- rutile TiO2 (P42/mnm), interstitial H next to interstitial H, charge 0, spin 1, about C1 symmetry, nucleus: Ti with 6 O at 1.99 to 2.04 Å, 5.46 Å from the atom with the most spin: DD-PBE0 on HSE06 geometries (remark: not checked against measurements) ⁴⁷Ti quadrupolar coupling constant 21.1 MHz